First-principles data

Si on the Ti site at the (011) twin boundary in C54 TiSi2, one antisite atom per 1.13 nm², with a the shortest axis and c the longest
functional: PBEsol
remark: not checked against measurements
segregation energy at the most stable site, relative to a substitutional site in bulk TiSi2 (negative = favorable segregation): -0.80 eV

ScAgGe (space group P-62m), r2SCAN structure
functional: PBEsol + Boltzmann transport with a constant relaxation time
remark: the same calculation in r2SCAN missed its lab check on Hall coefficients for a constant mean free path; the mean Hall coefficient's sign depends on the scattering that is assumed; so anisotropic that a polycrystal's value can lie far from the mean
295 K ordinary Hall coeff. (low field, B along a, − for electrons, + for holes): -11.0 ×10⁻¹⁰ m³/C
low-field ordinary RH (295 K, H ∥ c): 68.2 ×10⁻¹⁰ m³/C
direction-averaged ordinary low-field Hall coefficient RH at 295 K (negative for electrons): 15.4 ×10⁻¹⁰ m³/C

amorphous In-Ga-Zn-O (In:Ga:Zn = 2:1:1), O atom (bonded to 2 In and 2 Zn at 1.89 to 2.29 Å), no defects, quench #5
functional: LAK on r2SCAN geometries
remark: such values missed their lab check; a learned potential made the glass
¹⁷O C_Q: 2.49 MHz

amorphous indium-gallium oxide (1:1 In:Ga), O atom (neighbours Ga at 1.98 Å (which has 5 O), In at 2.11 Å (5 O), In at 2.31 Å (5 O), In at 2.33 Å (4 O); 2.78 Å from the defect) at an O vacancy (charge +1; the missing O was bonded to 2 In and 1 Ga; nearest metals In at 2.0 Å, In at 3.0 Å, Ga at 3.1 Å, Ga at 3.2 Å and Ga at 3.3 Å)
functional: r²SCAN
remark: a learned potential made the glass; this form is never the stable one in HSE06
s-like net spin within the atom's PAW radius: 0.008 electrons
np↑ − np↓ within the atomic PAW sphere: 0.053 electrons

Cl scission step SiCl2OC(CH3)(CHC(CH3)(O))* → SiClOC(CH3)(CHC(CH3)(O))* + Cl* on the Ni/Si termination of NiSi(111)
functional: harmonic transition-state theory on r2SCAN+rVV10//rev-vdW-DF2
remark: the same calculation in rev-vdW-DF2 missed its lab check on barriers; the surface itself rearranges
log10(k1/s⁻¹), forward step, T = 200 °C: 4.7
log10(k1/s⁻¹), forward step, T = 300 °C: 6.1
log10(k1/s⁻¹), forward step, T = 400 °C: 7.1
log10 of the reverse rate coefficient in s⁻¹ per surface site at 300 °C, for unit coverages of the reacting species: 3.8

antipolar Pbca HfO2 with a cation-site Sc fraction of 6.25% and O-site vacancy fractions of 1.56% compensating plus 3.12% uncompensated, σ = 0, single SQS configuration, Hf30Sc2O61
functional: r2SCAN+rVV10
remark: not checked against measurements
theoretical Eg (counting any defect levels): 1.48 eV

amorphous In-Ga-Zn-O (In:Ga:Zn = 4:1:1), In atom (bonded to 5 O; 3.80 Å from the defect) at an O vacancy holding one H (charge +1; as H on metal; the missing O was bonded to 1 In and 2 Ga; nearest metals Ga at 1.8 Å, In at 2.3 Å, Ga at 2.7 Å, In at 3.6 Å and In at 3.6 Å)
functional: HSE06 on r2SCAN geometries
remark: such values missed their lab check, which had only other elements; a learned potential made the glass
¹¹⁵In C_Q: -163 MHz

2H-tungsten(IV) selenide, hydrogen interstitial, 2H polytype, at the measured lattice, charge +1, D3h symmetry, atom: the defect's H, with 3 W as neighbours
functional: r²SCAN
ωE (stiffest axis, all other atoms clamped): 1352 cm-1
Einstein-oscillator wavenumber ν̃_E for one atom vibrating along its second-stiffest axis in an otherwise rigid lattice: 1347 cm-1
lowest principal Einstein frequency of the atom with the rest of the lattice held fixed: 788 cm-1

isolated neutral S–Ti diatomic system, lowest electronic state found, head-on collision, vs. center-of-mass energy
functional: scalar-relativistic MP2
remark: not checked against measurements
distance of closest approach at 1000 eV: 0.4565 Å
distance of closest approach at 3000 eV: 0.2986 Å

ferroelectric LiNbO3 (space group R3c), B on O's site
functional: r2SCAN with HSE06 band edges
remark: a further charge may be stable
q_max (stable charge states): 5 e
lowest stable charge state q: -3 e

β-gallium sesquioxide (space group C2/m), substitutional chromium impurity at the gallium site, charge +1, spin 1, on the Ga site with 6 O at a mean 2.00 Å, about Cs symmetry, nucleus: Ga with 4 O at 1.83 to 1.86 Å, 3.33 Å from the atom with the most spin, mean of 2 alike
functional: HSE06
remark: the isotropic part lacks core polarization
⁶⁹Ga A-tensor eigenvalue of least magnitude: 16.3 MHz
⁶⁹Ga A-tensor eigenvalue of intermediate magnitude: 16.4 MHz
largest-magnitude principal value of the ⁶⁹Ga hyperfine tensor: 20.2 MHz

amorphous In-Ga-Zn-O (In:Ga:Zn = 1:3:6), O atom (neighbours Ga at 1.90 Å (which has 3 O), Ga at 1.90 Å (4 O), Zn at 2.01 Å (4 O); 2.37 Å from the defect) at an O vacancy (charge 0; the missing O was bonded to 1 Ga and 3 Zn; nearest metals Zn at 2.1 Å, Zn at 2.1 Å, Zn at 2.5 Å, Ga at 2.6 Å and Ga at 3.1 Å), 1 eV broadening, energies calibrated against the measured ZnO peak
functional: r2SCAN with a full core hole
remark: such values missed their lab check; a learned potential made the glass
leading-edge position of the O K-edge XAS at σ_abs = 0.25 Mb: 532.36 eV
centre of gravity of the oxygen K-edge X-ray absorption spectrum over 528–548 eV: 538.46 eV
X-ray absorption peak energy Ep (O K edge, 1st of 2 peaks): 535.2 eV
O K-edge absorption peak energy (2nd of 2 peaks): 544.0 eV

single Fe atom on free-standing monolayer 1H-MoSe2 with one Se of the top layer substituted by O, initial adsorption site, atom arriving from below
functional: r2SCAN+rVV10
Bader charge on the Fe atom: 0.58 e
Hirshfeld atomic spin moment, Fe: 2.52 μ_B
net magnetic moment (spin): 2 μ_B
nearest-neighbour Fe–Se distance: 2.26 Å
nearest-neighbour Fe–Mo distance: 2.59 Å

gaseous TaEt, name: ethyltantalum
functional: ωB97M-V//ωB97X-D3(BJ)
weight of Ta-centered 5d orbitals in the relaxed anion's excess-electron orbital: 94 %
weight of the relaxed anion's excess-electron orbital outside the span of the occupied free-atom shells: 4 %
RMS radius of the excess-electron orbital in the relaxed anion: 1.6 Å

the gas-phase oxidative addition PtCl2(CO)2 + NH3 → PtH(NH2)Cl2(CO)2
functional: ωB97X-D3(BJ)
S(products) − S(reactants) at 298 K and 1 bar: -138.5 J/(mol K)
change in zero-point energy on reaction: 1.8 kJ/mol

superlattice built from repeated rutile TiO2/SiO2 (100) bilayers, layer thicknesses of 3 and 3 cation planes, stress-free P2/m structure, axes labeled as in ideal rutile
functional: PBEsol on r2SCAN+rVV10 geometries
remark: not checked against measurements
average a-axis dynamical effective charge of oxygen: -2.38 e
mean Born charge of oxygen in the b direction: -2.34 e
site-averaged BEC of O along c: -2.95 e

amorphous Si2N2O with 1.7 NH2, 3.4 OH and 3.4 NH per nm², C atom (in C2H4O; bonded to 3 H and C) of reacted MeCHO (turned into C2H6NO (with NH2 from the slab, on Si)), coverage 0.85 per nm²
functional: r2SCAN on r2SCAN+rVV10 geometries
remark: one small patch, and a learned potential made the glass; the surface is metastable, as it has a lower form; other products may be lower
initial-state Bader charge of C (no core hole): -0.01 e
atoms-in-molecules (AIM) charge on C with the core vacancy present and its charge counted: -1.09 e
ΔN_Bader of the adsorbate (core-hole state minus ground state, overestimates charge transfer): 0.21

indium mononitride, substitutional antimony impurity at the indium site
functional: r²SCAN
nearest-neighbour Sb–N distance, charge state +2: 2.03 Å
antimony displacement from the lattice site in the +2 charge state: 0.01 Å

amorphous InGaZnO4 of low density (5.24 g/cm³), Zn atom (bonded to 5 O; 3.76 Å from the defect) at an O vacancy (charge 0; the missing O was bonded to 2 In and 1 Zn; nearest metals In at 1.6 Å, In at 1.7 Å, Zn at 2.2 Å, Ga at 3.2 Å and Zn at 3.3 Å)
functional: LAK on r2SCAN geometries
remark: such values missed their lab check; a learned potential made the glass
electric quadrupole interaction constant C_Q(⁶⁷Zn): -30.0 MHz

NaSn5 (space group P-42_1m), r²SCAN geometry
functional: HSE06
G/A (ballistic) across (001): 0.0309 ×10¹⁵ S/m²
G/A (ballistic) across (100): 0.280 ×10¹⁵ S/m²
G/A (ballistic) across (110): 0.326 ×10¹⁵ S/m²
G/A (ballistic) across (101): 0.232 ×10¹⁵ S/m²
G/A (ballistic) across (111): 0.294 ×10¹⁵ S/m²

Y-substituted polar orthorhombic Hf0.5Zr0.5O2 with Y on 6.25% of cation sites and 1.56% of the O sites vacant to compensate it, (111) layer under equibiaxial strain of 0%, one Hf15Zr15Y2O63 special quasi-random cell, domain-wall-free polarization reversal through the tetragonal phase
functional: HSE06 on r2SCAN+rVV10 geometries
remark: not checked against measurements
polarization switching barrier: 46.9 meV per formula unit

atomic O adsorbed on amorphous Si3N4 with 4.3 NH2 and 4.3 NH per nm², coverage of 0.86 × 10¹⁴ cm⁻²
functional: r2SCAN+rVV10
remark: one small patch, and a learned potential made the glass; the surface is metastable, as it has a lower form; a bond of the surface opens
distortion energy of the surface on adsorption: 2.57 eV
E_int between the deformed adsorbate and surface: -6.05 eV
non-local dispersion part of the adsorption energy: -0.07 eV
ΔZPE_ads: 0.10 eV
highest harmonic vibrational frequency of the adsorbate: 929 cm-1

diamond cubic Si (space group Fd-3m), Ge on Si's site next to interstitial Si, charge +1, spin 1/2, about Cs symmetry, nucleus: Si with 6 Si at 2.41 to 2.53 Å, part of the defect and with the most spin
functional: HSE06
remark: this charge is never the stable one; the isotropic part lacks core polarization
²⁹Si A-tensor principal component of least magnitude: -46.5 MHz
intermediate-magnitude principal value of the ²⁹Si hyperfine tensor: -46.5 MHz
largest-magnitude principal component of A(²⁹Si): -135 MHz

amorphous In-Ga-Zn-O (In:Ga:Zn = 1:1:2), Zn atom (bonded to 4 O at 1.88 to 2.03 Å), no defects, quench #6
functional: LAK on r2SCAN geometries
remark: such values missed their lab check; a learned potential made the glass
electric quadrupole interaction constant C_Q(⁶⁷Zn): -26.6 MHz